DFT results

In5AlAs2P4 (P1) | r²SCAN | V/N 25.6 A^3/atom
CsCN (Pmmn) | r²SCAN-L | V/N 30.5 A^3/atom
MnFe2Al3 (P4/mmm) | HSE (remark: doubtful: it relaxed to a cell whose proportions differ from the given one's by over 8%) | V/N 13.9 A^3/atom
MoHfCN (P3m1) | PET-OMat-S (machine-learned potential) | V/N 11.4 A^3/atom
C$_6$H$_4$F$_4$Br$_2$P$_2$ (P$\bar{1}$) | HSE06+D3 | V/N 16.3 A^3/atom
Al$_4$CuAg$_2$ (R3m), -3% biaxial strain parallel to (0001) | MACE-MPA-0 (machine-learned potential) | V/N 15.4 A^3/atom
NbZr$_5$C$_5$ (C2/m), uniaxial [001] strain of +0.75% | PET-OMAD-S (machine-learned potential) | V/N 13.5 A^3/atom
Ag$_3$SeO$_3$F$_3$ (R3) | SevenNet-0 (machine-learned potential) | V/N 15.0 A^3/atom